Simulation summary

Formula, Space group, Case, Functional, Remark, Substitution energy [eV]
rhombohedral GaInS₃, R32, "substitutional cadmium on the indium site, substituted fraction x = 1/6", PW91, doubtful: it includes the strain energy of another functional's geometry, 1.24
tetragonal Al₅Ta₃, P4/mmm, "substitutional indium on the aluminum site (next to 8 Al and 4 Ta), substituted fraction x = 1/20", DFT (PBEsol), -, 0.80
rhombohedral Ru₄Ge₃Si, R3, "substitutional aluminum on the silicon site, substituted fraction x = 1/4", DFT (PBE), doubtful: it includes the strain energy of another functional's geometry, -0.01
GaAlN2, P3m1, "Mn substituting for Al (site 2 of 3), 1 in 12", DFT (PBEsol), -, 3.69
rhombohedral AlGaIr₄Be₂, R3̄m, "substitutional germanium on the aluminum site, substituted fraction x = 1/4", DFT (PBEsol), -, 0.92
rhombohedral W₂Zr₂C₃, R3m, "substitutional chlorine on the carbon site (site 2 of 3), substituted fraction x = 1/12", r2SCAN meta-GGA, -, 1.69
MgSiN2, P3m1, "C substituting for N (3-fold site), 1 in 18", AM05, doubtful: it includes the strain energy of another functional's geometry, 2.56
triclinic Al₂Fe₃Si₃, P1̄, "substitutional gallium on the silicon site (11-fold site), substituted fraction x = 1/12", PET-OMat-S (machine-learned potential), -, 0.82
WMo3Se2Te6, P3m1, "As substituting for Te (site 4 of 6), 1 in 18", rev-vdW-DF2, -, 0.56
ThNi2B2C, I4/mmm, "Cu substituting for Ni, 1 in 10", r2SCAN meta-GGA, -, 0.73
rhombohedral Zn₃CdO₄, R3m, "substitutional lithium on the zinc site (site 2 of 3), substituted fraction x = 1/12", PBE+D3(BJ), -, 0.52
InGaScSb3, I4mm, "Zr substituting for In, 1 in 5", r2SCAN meta-GGA, -, -0.74
trigonal MoTaSe₃Te, P3m1, "substitutional phosphorus on the selenium site (site 1 of 3), substituted fraction x = 1/12", r2SCAN+rVV10, doubtful: it includes the strain energy of another functional's geometry, 1.13
HfSiO4, P21, "B substituting for Si (site 1 of 2), 1 in 4", DFT (PBEsol), -, 4.28
trigonal Ga₈Se₅S₃, P3m1, "substitutional iron on the gallium site (site 7 of 8), substituted fraction x = 1/24", PBE+D3(BJ), -, 1.91
orthorhombic WTaN₂, Pmm2, "substitutional hafnium on the tantalum site, substituted fraction x = 1/8", DFT (PBEsol), doubtful, -1.30